Relaxed structures from a DFT study of Sc on Si's site at the C core of the Lomer edge dislocation in SiC (F-43m)

They can include metastable forms and reference structures, such as a clean host or a free molecule. Learned potentials proposed many of the starting structures, and made any amorphous part.

The defect in the dipole's cell (C280ScSi279, net moment 1 μB), relaxed in r2SCAN:
560
Lattice="15.3561 -15.482 -1.5404 15.3562 15.482 1.5401 0 0 12.3218" pbc="T T T"
Si 15.331 -13.816 -0.001
C 16.981 -12.722 -0.001
C 13.962 -12.632 -0.001
Si 15.752 -9.39 -0.001
Si 18.829 -9.442 -0.001
Si 12.746 -9.312 -0.001
Si 9.733 -9.205 -0.001
C 20.433 -8.355 -0.001
C 14.284 -8.255 -0.001
C 17.318 -8.301 -0.001
C 8.19 -8.192 0
C 11.275 -8.202 -0.001
Si 6.649 -5.16 0
Si 9.726 -5.159 -0.001
Si 12.735 -5.069 -0.001
Si 15.731 -4.987 -0.001
Si 18.818 -4.951 -0.001
Si 21.961 -4.887 -0.002
Si 25.118 -4.887 -0.001
C 8.187 -4.174 -0.001
C 5.177 -4.057 0
C 11.197 -4.056 -0.001
C 14.164 -3.904 -0.001
C 17.215 -3.859 -0.001
C 20.336 -3.795 -0.002
C 26.745 -3.796 -0.001
C 23.537 -3.701 -0.002
Si 7.035 -1.038 -0.001
Si 9.336 -1.038 0
Si 4.172 -0.677 -0.001
Si 12.197 -0.676 -0.001
Si 1.115 -0.582 -0.001
Si 15.248 -0.582 -0.001
Si 18.347 -0.517 0
Si 28.705 -0.504 0.005
Si 21.512 -0.376 -0.005
C 15.054 -14.903 1.538
Si 17.127 -11.629 1.54
Si 14.081 -11.544 1.545
C 18.763 -10.56 1.54
C 15.674 -10.481 1.542
Si 8.189 -7.181 1.539
Si 11.274 -7.184 1.54
Si 14.29 -7.19 1.541
Si 17.326 -7.191 1.54
Si 20.434 -7.207 1.54
Si 23.543 -7.213 1.54
C 6.641 -6.173 1.54
C 9.735 -6.173 1.54
C 12.78 -6.114 1.54
C 15.79 -6.078 1.54
C 18.868 -6.075 1.54
C 21.987 -6.04 1.54
Si 8.186 -3.172 1.54
Si 5.248 -3.015 1.539
Si 11.123 -3.014 1.539
Si 14.039 -2.82 1.539
Si 17.092 -2.76 1.54
Si 20.245 -2.674 1.539
Si 26.825 -2.671 1.539
Si 23.52 -2.549 1.539
C 6.769 -2.047 1.54
C 9.602 -2.046 1.54
C 3.925 -1.758 1.54
C 12.444 -1.756 1.54
C 15.463 -1.669 1.54
C 18.554 -1.613 1.54
C 28.511 -1.608 1.539
C 21.754 -1.485 1.539
C 25.284 -1.484 1.539
Si 6.234 1.434 1.54
Si 10.141 1.435 1.54
Si 3.052 1.598 1.54
Si 13.33 1.598 1.54
Si 16.423 1.662 1.54
Si 19.452 1.753 1.54
Sc 24.991 1.774 1.543
Si 27.693 1.827 1.539
Si 22.305 2.096 1.539
C 8.189 2.408 1.54
C 4.782 2.655 1.54
C 11.598 2.654 1.54
C 14.767 2.756 1.54
C 17.826 2.826 1.54
C 20.727 3.033 1.541
C 26.52 3.177 1.539
C 23.596 3.311 1.541
Si 6.622 5.942 1.54
Si 9.754 5.942 1.54
Si 12.907 6.036 1.54
Si 15.989 6.082 1.54
Si 19.001 6.16 1.54
Si 22.014 6.266 1.54
C 8.188 7.107 1.54
C 11.301 7.125 1.54
C 14.421 7.174 1.54
C 17.459 7.215 1.54
C 20.469 7.27 1.54
Si 18.996 10.411 1.54
Si 12.911 10.529 1.541
Si 15.998 10.494 1.54
C 14.512 11.623 1.541
C 17.565 11.576 1.54
C 12.7 -10.343 1.56
Si 15.306 -13.817 3.079
C 16.964 -12.724 3.079
C 13.91 -12.648 3.078
Si 15.75 -9.39 3.082
Si 18.828 -9.442 3.08
Si 12.748 -9.301 3.087
Si 9.731 -9.198 3.08
C 20.432 -8.355 3.08
C 17.317 -8.301 3.081
C 8.188 -8.188 3.082
C 11.274 -8.197 3.084
C 14.286 -8.25 3.087
Si 6.648 -5.159 3.079
Si 9.725 -5.159 3.08
Si 12.734 -5.068 3.08
Si 15.731 -4.986 3.081
Si 18.818 -4.951 3.081
Si 21.961 -4.887 3.081
Si 25.118 -4.887 3.08
C 8.186 -4.174 3.08
C 5.176 -4.056 3.08
C 11.196 -4.055 3.08
C 14.164 -3.903 3.08
C 17.215 -3.859 3.08
C 20.336 -3.795 3.081
C 26.745 -3.796 3.079
C 23.537 -3.701 3.081
Si 7.035 -1.038 3.08
Si 9.335 -1.038 3.08
Si 4.172 -0.677 3.08
Si 12.197 -0.676 3.08
Si 1.115 -0.582 3.08
Si 15.248 -0.582 3.08
Si 18.347 -0.517 3.08
Si 28.705 -0.505 3.074
Si 21.511 -0.377 3.083
Si 25.495 -0.433 3.139
C 5.893 0.377 3.08
C 10.477 0.378 3.08
C 2.792 0.515 3.08
C 13.576 0.515 3.08
C 16.663 0.575 3.08
C 19.754 0.668 3.08
C 27.286 0.695 3.07
C 22.722 1.022 3.123
Si 8.188 3.575 3.08
Si 4.908 3.761 3.08
Si 11.47 3.759 3.08
Si 14.613 3.848 3.08
Si 17.665 3.915 3.079
Si 20.625 4.1 3.079
Si 26.498 4.129 3.071
Si 23.575 4.269 3.062
C 6.597 4.781 3.08
C 9.78 4.78 3.08
C 12.974 4.919 3.08
C 16.073 4.989 3.08
C 19.063 5.103 3.078
C 22.032 5.261 3.082
C 25.083 5.284 3.086
Si 11.297 8.273 3.08
Si 14.409 8.285 3.08
Si 17.446 8.285 3.079
Si 20.462 8.294 3.078
C 9.742 9.442 3.08
C 12.865 9.402 3.08
C 15.944 9.399 3.08
C 18.955 9.363 3.079
Si 14.627 12.727 3.08
Si 17.685 12.662 3.08
C 16.258 13.813 3.08
C 24.227 0.889 3.36
C 15.062 -14.905 4.62
Si 14.07 -11.559 4.62
Si 17.119 -11.631 4.62
C 18.758 -10.561 4.62
C 15.663 -10.487 4.62
C 12.677 -10.367 4.621
Si 8.187 -7.178 4.62
Si 11.273 -7.179 4.621
Si 14.29 -7.187 4.623
Si 17.325 -7.191 4.621
Si 20.433 -7.208 4.62
Si 23.543 -7.213 4.62
C 6.639 -6.172 4.62
C 9.733 -6.17 4.621
C 12.779 -6.111 4.622
C 15.791 -6.076 4.623
C 18.867 -6.076 4.621
C 21.987 -6.041 4.621
Si 8.186 -3.172 4.62
Si 5.248 -3.015 4.62
Si 11.123 -3.014 4.62
Si 14.04 -2.819 4.62
Si 17.095 -2.758 4.62
Si 20.252 -2.674 4.623
Si 26.843 -2.692 4.632
Si 23.534 -2.557 4.628
C 6.769 -2.046 4.62
C 9.602 -2.046 4.62
C 3.926 -1.758 4.62
C 12.445 -1.756 4.62
C 15.464 -1.669 4.62
C 18.559 -1.612 4.62
C 28.52 -1.608 4.617
C 21.768 -1.49 4.624
Si 6.231 1.434 4.62
Si 10.141 1.435 4.62
Si 3.042 1.598 4.62
Si 13.329 1.597 4.62
Si 16.418 1.661 4.62
Si 19.438 1.757 4.621
Si 27.636 1.768 4.621
Si 22.25 2.096 4.632
C 8.187 2.408 4.62
C 4.777 2.655 4.62
C 11.596 2.654 4.62
C 14.764 2.756 4.62
C 17.817 2.828 4.62
C 20.697 3.049 4.623
C 26.376 3.055 4.618
C 23.54 3.325 4.626
Si 6.622 5.942 4.62
Si 9.754 5.941 4.62
Si 12.906 6.036 4.62
Si 15.988 6.082 4.619
Si 18.999 6.161 4.618
Si 22.009 6.273 4.616
C 8.188 7.107 4.62
C 11.3 7.125 4.62
C 14.42 7.174 4.619
C 17.457 7.216 4.619
C 20.464 7.274 4.619
Si 18.996 10.411 4.619
Si 12.911 10.529 4.619
Si 15.998 10.494 4.619
C 14.512 11.623 4.619
C 17.564 11.576 4.62
C 25.326 -1.532 4.657
Si 24.82 2.088 4.665
Si 15.309 -13.818 6.16
C 16.965 -12.724 6.16
C 13.913 -12.65 6.16
Si 15.745 -9.394 6.16
Si 18.825 -9.444 6.16
Si 12.736 -9.313 6.16
Si 9.728 -9.2 6.161
C 20.43 -8.356 6.16
C 14.277 -8.259 6.16
C 17.313 -8.304 6.16
C 8.186 -8.189 6.16
C 11.27 -8.2 6.16
Si 6.648 -5.159 6.161
Si 9.725 -5.157 6.16
Si 12.735 -5.066 6.16
Si 15.733 -4.983 6.16
Si 18.819 -4.95 6.161
Si 21.963 -4.889 6.162
Si 25.123 -4.891 6.162
C 8.185 -4.173 6.16
C 5.176 -4.056 6.16
C 11.196 -4.054 6.16
C 14.165 -3.902 6.16
C 17.217 -3.857 6.161
C 20.339 -3.796 6.162
C 26.755 -3.81 6.167
C 23.541 -3.707 6.164
Si 7.036 -1.038 6.16
Si 9.336 -1.038 6.16
Si 4.174 -0.677 6.16
Si 12.198 -0.676 6.16
Si 1.121 -0.582 6.16
Si 15.251 -0.582 6.16
Si 18.357 -0.516 6.161
Si 28.728 -0.514 6.16
Si 21.551 -0.369 6.161
Si 25.538 -0.373 6.173
C 5.894 0.377 6.16
C 10.478 0.378 6.16
C 2.795 0.515 6.16
C 13.577 0.515 6.16
C 16.666 0.576 6.16
C 19.765 0.671 6.16
C 27.32 0.673 6.161
C 22.737 1.059 6.17
C 24.352 1.055 6.2
Si 8.187 3.575 6.16
Si 4.904 3.76 6.16
Si 11.469 3.759 6.16
Si 14.61 3.849 6.16
Si 17.66 3.917 6.16
Si 20.609 4.104 6.161
Si 26.477 4.11 6.158
Si 23.543 4.297 6.16
C 6.595 4.78 6.16
C 9.779 4.78 6.16
C 12.973 4.919 6.16
C 16.069 4.99 6.16
C 19.054 5.109 6.161
C 22.012 5.274 6.161
C 25.073 5.277 6.161
Si 11.298 8.273 6.16
Si 14.409 8.285 6.159
Si 17.445 8.286 6.159
Si 20.46 8.296 6.159
C 9.742 9.44 6.16
C 12.865 9.402 6.159
C 15.943 9.399 6.159
C 18.953 9.364 6.16
Si 14.632 12.726 6.158
Si 17.688 12.661 6.16
C 16.262 13.812 6.16
C 15.062 -14.905 7.701
Si 14.07 -11.559 7.701
Si 17.119 -11.631 7.701
C 18.758 -10.561 7.7
C 15.663 -10.487 7.7
C 12.677 -10.367 7.699
Si 8.187 -7.178 7.701
Si 11.273 -7.179 7.699
Si 14.29 -7.187 7.697
Si 17.325 -7.191 7.7
Si 20.433 -7.209 7.7
Si 23.543 -7.215 7.7
C 6.639 -6.172 7.7
C 9.734 -6.17 7.7
C 12.779 -6.111 7.699
C 15.791 -6.076 7.698
C 18.867 -6.077 7.7
C 21.987 -6.044 7.7
Si 8.186 -3.172 7.701
Si 5.249 -3.015 7.701
Si 11.124 -3.014 7.701
Si 14.041 -2.819 7.701
Si 17.097 -2.757 7.701
Si 20.256 -2.67 7.7
Si 26.837 -2.679 7.7
Si 23.543 -2.548 7.7
C 6.77 -2.046 7.701
C 9.602 -2.046 7.701
C 3.927 -1.757 7.701
C 12.445 -1.756 7.701
C 15.466 -1.669 7.701
C 18.561 -1.612 7.701
C 28.526 -1.614 7.7
C 21.773 -1.486 7.7
C 25.32 -1.496 7.7
Si 6.231 1.435 7.7
Si 10.141 1.435 7.701
Si 3.043 1.598 7.701
Si 13.329 1.597 7.701
Si 16.42 1.661 7.701
Si 19.441 1.757 7.701
Si 27.645 1.763 7.7
Si 22.258 2.093 7.701
Si 24.834 2.1 7.7
C 8.187 2.408 7.7
C 4.776 2.655 7.7
C 11.597 2.654 7.7
C 14.765 2.756 7.7
C 17.818 2.828 7.701
C 20.702 3.049 7.701
C 26.387 3.057 7.7
C 23.543 3.332 7.7
Si 6.62 5.941 7.7
Si 9.753 5.941 7.7
Si 12.905 6.036 7.7
Si 15.986 6.083 7.7
Si 18.994 6.165 7.701
Si 22.002 6.28 7.701
C 8.187 7.106 7.7
C 11.3 7.124 7.7
C 14.42 7.173 7.7
C 17.455 7.218 7.7
C 20.46 7.277 7.701
Si 18.996 10.41 7.701
Si 12.916 10.522 7.703
Si 16 10.493 7.7
C 14.515 11.621 7.699
C 17.566 11.576 7.7
Si 15.306 -13.817 9.241
C 16.965 -12.724 9.241
C 13.911 -12.648 9.242
Si 15.75 -9.39 9.238
Si 18.828 -9.443 9.24
Si 12.748 -9.301 9.233
Si 9.731 -9.199 9.241
C 20.432 -8.356 9.24
C 14.286 -8.25 9.234
C 17.317 -8.302 9.239
C 8.188 -8.189 9.239
C 11.274 -8.198 9.237
Si 6.649 -5.159 9.242
Si 9.726 -5.159 9.241
Si 12.735 -5.068 9.241
Si 15.732 -4.986 9.24
Si 18.819 -4.951 9.24
Si 21.963 -4.889 9.239
Si 25.123 -4.891 9.239
C 8.187 -4.174 9.241
C 5.177 -4.057 9.241
C 11.197 -4.055 9.241
C 14.165 -3.903 9.241
C 17.216 -3.859 9.24
C 20.339 -3.796 9.239
C 26.756 -3.81 9.234
C 23.541 -3.707 9.237
Si 7.036 -1.038 9.241
Si 9.336 -1.038 9.241
Si 4.174 -0.676 9.241
Si 12.198 -0.676 9.241
Si 1.121 -0.582 9.241
Si 15.251 -0.582 9.241
Si 18.357 -0.516 9.241
Si 28.728 -0.514 9.24
Si 21.552 -0.369 9.24
Si 25.538 -0.373 9.227
C 5.894 0.377 9.241
C 10.478 0.378 9.241
C 2.795 0.515 9.241
C 13.577 0.515 9.241
C 16.666 0.576 9.241
C 19.765 0.671 9.241
C 27.321 0.673 9.24
C 22.737 1.06 9.232
C 24.354 1.056 9.2
Si 8.187 3.575 9.241
Si 4.904 3.76 9.241
Si 11.469 3.759 9.241
Si 14.61 3.849 9.241
Si 17.66 3.917 9.241
Si 20.609 4.104 9.24
Si 26.477 4.109 9.243
Si 23.543 4.297 9.242
C 6.595 4.78 9.241
C 9.779 4.78 9.241
C 12.973 4.919 9.241
C 16.069 4.991 9.241
C 19.054 5.109 9.241
C 22.012 5.274 9.24
C 25.073 5.277 9.24
Si 11.299 8.27 9.241
Si 14.411 8.282 9.241
Si 17.446 8.286 9.242
Si 20.46 8.296 9.242
C 9.744 9.436 9.241
C 12.87 9.395 9.241
C 15.944 9.399 9.241
C 18.954 9.364 9.242
Si 14.635 12.723 9.241
Si 17.689 12.661 9.241
C 16.264 13.812 9.241
C 25.326 -1.532 10.743
Si 24.82 2.085 10.738
C 15.055 -14.903 10.782
Si 17.127 -11.629 10.78
Si 14.081 -11.544 10.775
C 18.763 -10.56 10.78
C 15.674 -10.481 10.779
C 12.7 -10.343 10.76
Si 8.189 -7.181 10.782
Si 11.274 -7.184 10.781
Si 14.29 -7.19 10.779
Si 17.326 -7.191 10.78
Si 20.434 -7.207 10.78
Si 23.543 -7.213 10.781
C 6.641 -6.174 10.781
C 9.735 -6.173 10.781
C 12.78 -6.114 10.78
C 15.791 -6.078 10.78
C 18.868 -6.076 10.78
C 21.987 -6.041 10.78
Si 8.186 -3.172 10.781
Si 5.249 -3.015 10.781
Si 11.123 -3.014 10.781
Si 14.04 -2.82 10.781
Si 17.095 -2.759 10.78
Si 20.252 -2.674 10.778
Si 26.843 -2.691 10.768
Si 23.535 -2.557 10.772
C 6.77 -2.047 10.781
C 9.602 -2.046 10.781
C 3.927 -1.758 10.781
C 12.445 -1.756 10.781
C 15.464 -1.669 10.781
C 18.558 -1.613 10.781
C 28.52 -1.608 10.783
C 21.768 -1.491 10.777
Si 6.231 1.435 10.781
Si 10.141 1.435 10.781
Si 3.043 1.598 10.781
Si 13.329 1.598 10.781
Si 16.418 1.661 10.781
Si 19.438 1.757 10.781
Si 27.636 1.768 10.779
Si 22.25 2.094 10.772
C 8.187 2.408 10.781
C 4.777 2.655 10.781
C 11.597 2.655 10.781
C 14.764 2.756 10.781
C 17.817 2.828 10.781
C 20.698 3.048 10.779
C 26.376 3.055 10.782
C 23.54 3.325 10.776
Si 6.622 5.942 10.781
Si 9.754 5.941 10.781
Si 12.907 6.036 10.782
Si 15.988 6.082 10.782
Si 18.999 6.161 10.783
Si 22.009 6.273 10.785
C 8.188 7.106 10.781
C 11.301 7.124 10.782
C 14.421 7.173 10.782
C 17.458 7.216 10.782
C 20.465 7.274 10.783
Si 18.997 10.41 10.782
Si 12.917 10.522 10.778
Si 16 10.493 10.782
C 14.515 11.622 10.782
C 17.566 11.576 10.782
C 24.232 0.894 12.048
Si 25.493 -0.43 12.26
C 5.893 0.377 12.321
C 10.477 0.378 12.321
C 2.793 0.515 12.322
C 13.576 0.515 12.321
C 16.663 0.575 12.321
C 19.754 0.668 12.322
C 27.288 0.695 12.33
C 22.721 1.024 12.282
Si 8.188 3.575 12.321
Si 4.908 3.761 12.321
Si 11.47 3.759 12.321
Si 14.613 3.848 12.321
Si 17.666 3.915 12.322
Si 20.625 4.099 12.323
Si 26.499 4.129 12.329
Si 23.575 4.268 12.339
C 6.597 4.781 12.321
C 9.78 4.78 12.321
C 12.975 4.919 12.322
C 16.073 4.989 12.322
C 19.063 5.103 12.323
C 22.032 5.26 12.32
C 25.083 5.284 12.315
Si 11.298 8.273 12.322
Si 14.41 8.285 12.322
Si 17.447 8.285 12.322
Si 20.463 8.294 12.323
C 9.743 9.44 12.321
C 12.866 9.402 12.322
C 15.944 9.399 12.322
C 18.955 9.363 12.322
Si 14.632 12.726 12.323
Si 17.688 12.661 12.321
C 16.263 13.812 12.321
